Calculations on GeScSbTe₄ (space group R3m, No. 160) with PET-MAD-S 1.6 (machine-learned potential) (remark: doubtful: it includes the strain energy of another functional's geometry) yield a formation energy of -0.56 eV per atom.